Simulation summary

Within r²SCAN, N-doped Σ3 (112)[11̄0] symmetric tilt grain boundary of fcc Rh (one solute atom per 0.71 nm²) (remark: this method missed its lab check) is found to have a segregation energy from an interstitial site in bulk Rh (negative if bound) (most stable site) of -0.79 eV.
Within r²SCAN, N at the coincidence interface of Rh(111) with TiN(001) (most stable interstitial site, one solute atom per 1.00 nm², matched at 16:11 surface cells, rotated by 4.3°, TiN strained by 2.4% and -0.8%) (remark: not checked against measurements; an idealized interface, with no sites tried inside the TiN) is found to have a segregation energy from an interstitial site in bulk Rh (negative if bound) of -0.94 eV.
N at the coincidence interface of Rh(111) with N-terminated WC-type TaN(0001) (one solute atom per 1.00 nm², matched at 16:13 surface cells, rotated by 13.9°, TaN strained by 1.5% and 1.5%) was studied in GGA-PBEsol (remark: not checked against measurements; an idealized interface, with no sites tried inside the TaN), where its segregation energy from an interstitial site in bulk Rh (negative if bound) (most stable site) equals -0.02 eV.